First-principles data

Compound & System & Theory & Remark & Result \\
\hline
amorphous SiOCN with 11 at.% H (Si$_{40}$O$_{40}$N$_{18}$C$_{10}$H$_{14}$ model) & reaction Si-N + H2O → Si-OH + H-N of one molecule with one Si-N bond, one site chosen for a low-lying product: 1.75 Å bond, attacked Si with 2 O and 2 N neighbors, leaving N with 3 Si neighbors, angles to the bond 125° and 126° & r2SCAN+rVV10 & the glass is a bond-switching model & zero-point vibrational energy correction for the pre-reactive complex with respect to the separated molecule and glass 0.08 eV; change in zero-point energy from the isolated gas molecule and empty glass to the transition state -0.02 eV; zero-point vibrational energy correction to the reaction energy (isolated molecule and bare glass as reactants) 0.10 eV \\
hydrogenated amorphous silicon carbonitride (SiCN:H) with 39% H (modelled as Si36N22C28H54) & reaction Si-H + HBr → Si-Br + H2 of one molecule with one Si-H bond, at one 1.5 Å bond picked as typical, with the attacked Si bonded to 1 H, 1 N and 2 C, and the leaving H to 1 Si & r2SCAN+rVV10 & the glass is a bond-switching model & zero-point vibrational energy correction for the pre-reactive complex with respect to the separated molecule and glass 0.04 eV; change in zero-point energy from the isolated gas molecule and empty glass to the transition state -0.01 eV; ZPE of products minus ZPE of reactants (free gas and empty glass as reactants, by-product removed to the gas phase) -0.10 eV \\
hydrogenated amorphous silicon, with 10% H (modelled as H12Si108) & reaction Si-H + HF → Si-F + H2 of one molecule with one Si-H bond, at one 1.49 Å bond picked as typical, with the attacked Si bonded to 2 H and 2 Si, and the leaving H to 1 Si & r2SCAN+rVV10 & a learned potential made the glass; some cells of the glass have a lower form & zero-point vibrational energy correction for the pre-reactive complex with respect to the separated molecule and glass 0.07 eV; change in zero-point energy from the isolated gas molecule and empty glass to the transition state -0.03 eV; ZPE of products minus ZPE of reactants (free gas and empty glass as reactants, by-product removed to the gas phase) -0.13 eV \\
carbon-doped oxide (SiCOH) with two CH3 for every three Si (amorphous Si$_{27}$C$_{18}$O$_{45}$H$_{54}$ model) & reaction Si-CH3 + HCl → Si-Cl + CH4 of one molecule with one Si-CH3 bond, one bond selected for low E$_{TS}$, r = 1.83 Å, θ(Si–C–X) = 111°/111°/111°, nearest neighbors of attacked Si: 3 O and 1 C, of leaving C: 3 H and 1 Si & r2SCAN+rVV10 & the glass is a bond-switching model & zero-point vibrational energy correction for the pre-reactive complex with respect to the separated molecule and glass 0.06 eV; change in zero-point energy from the isolated gas molecule and empty glass to the transition state 0.07 eV; ZPE of products minus ZPE of reactants (free gas and empty glass as reactants, by-product removed to the gas phase) 0.09 eV \\
MgAl$_{2}$O$_{4}$ in non-crystalline form & reaction Mg-O + H2O → Mg-OH + H-O of one molecule with one Mg-O bond, for one 2.27 Å bond chosen for a low-energy transition state, attacked Mg bonded to 5 O, leaving O bonded to 2 Al and 2 Mg at 86°, 89° and 127° to that bond & r2SCAN+rVV10 & a learned potential made the glass; other bonds change too & zero-point vibrational energy correction for the pre-reactive complex with respect to the separated molecule and glass 0.11 eV; zero-point vibrational energy correction to the reaction energy (isolated molecule and bare glass as reactants) 0.14 eV \\
amorphous Si$_{28}$B$_{6}$P$_{4}$O$_{75}$ (BPSG, 3 B : 2 P : 14 Si) & reaction P-O + H2 → P-H + H-O of one molecule with one P-O bond, for one 1.56 Å bond taken as typical, with O (linking 1 P and 1 Si at 143°) displaced from the attacked P (4-fold coordinated by O) & r2SCAN+rVV10 & the glass is a bond-switching model & zero-point vibrational energy correction for the pre-reactive complex with respect to the separated molecule and glass 0.15 eV; zero-point vibrational energy correction to the reaction energy (isolated molecule and bare glass as reactants) 0.29 eV \\
H-free amorphous silicon oxycarbide with 9 at.% C (Si$_{42}$C$_{10}$O$_{64}$ model) & reaction Si-O + NH3 → Si-NH2 + H-O of one molecule with one Si-O bond, one typical bond, r = 1.66 Å, θ(Si–O–Si) = 129°, nearest neighbors of attacked Si: 3 O and 1 C, of leaving O: 2 Si & r2SCAN+rVV10 & the glass is a bond-switching model; other bonds change too & zero-point vibrational energy correction for the pre-reactive complex with respect to the separated molecule and glass 0.14 eV \\
Si$_{4}$O$_{5}$N$_{2}$ in non-crystalline form & reaction Si-O + HF → Si-F + H-O of one molecule with one Si-O bond, one typical bond, r = 1.61 Å, θ(Si–O–Si) = 167°, nearest neighbors of attacked Si: 2 O and 2 N, of leaving O: 2 Si & r2SCAN+rVV10 & a learned potential made the glass & zero-point vibrational energy correction for the pre-reactive complex with respect to the separated molecule and glass 0.08 eV; zero-point vibrational energy correction to the reaction energy (isolated molecule and bare glass as reactants) 0.12 eV \\
amorphous ZrO2 & reaction Zr-O + NH3 → Zr-NH2 + H-O of one molecule with one Zr-O bond, at one 2.02 Å bond picked as typical, with the attacked Zr bonded to 7 O, and the leaving O to 3 Zr at angles of 107° and 145° to the bond & r2SCAN+rVV10 & a learned potential made the glass; other bonds change too & zero-point vibrational energy correction for the pre-reactive complex with respect to the separated molecule and glass 0.17 eV \\
a-SiC:H with 42 at.% H (modeled as Si$_{40}$C$_{44}$H$_{60}$) & reaction Si-Si + HCl → Si-Cl + H-Si of one molecule with one Si-Si bond, at one 2.39 Å bond picked as typical, with the attacked Si bonded to 2 C and 2 Si, and the leaving Si to 1 H, 2 C and 1 Si at angles of 98°, 116° and 116° to the bond & r2SCAN+rVV10 & the glass is a bond-switching model & zero-point vibrational energy correction for the pre-reactive complex with respect to the separated molecule and glass 0.05 eV; change in zero-point energy from the isolated gas molecule and empty glass to the transition state -0.03 eV; zero-point vibrational energy correction to the reaction energy (isolated molecule and bare glass as reactants) 0.10 eV \\
hydrogenated amorphous silicon carbonitride (SiCN:H) with 21% H (modelled as Si46N32C26H28) & reaction Si-N + NH3 → Si-NH2 + H-N of one molecule with one Si-N bond, at one 1.84 Å bond picked for a low transition state, with the attacked Si bonded to 1 N and 3 C, and the leaving N to 3 Si at angles of 84° and 132° to the bond & r2SCAN+rVV10 & the glass is a bond-switching model; this glass's gap and easiest reactions may be those of defects & zero-point vibrational energy correction for the pre-reactive complex with respect to the separated molecule and glass 0.15 eV; zero-point vibrational energy correction to the reaction energy (isolated molecule and bare glass as reactants) 0.14 eV \\
amorphous SiBCN with 8 at.% H (Si$_{28}$B$_{24}$N$_{54}$C$_{8}$H$_{10}$ model) & reaction B-C + H2O → B-OH + H-C of one molecule with one B-C bond, for a representative 1.6 Å bond between the B under attack (bound to 2 N, 1 C) and the leaving-group C (bound to 4 B, at 108°, 118° and 119° to the bond) & r2SCAN+rVV10 & the glass is a bond-switching model; this glass's gap and easiest reactions may be those of defects & zero-point vibrational energy correction for the pre-reactive complex with respect to the separated molecule and glass 0.10 eV; change in zero-point energy from the isolated gas molecule and empty glass to the transition state -0.03 eV; zero-point vibrational energy correction to the reaction energy (isolated molecule and bare glass as reactants) 0.14 eV \\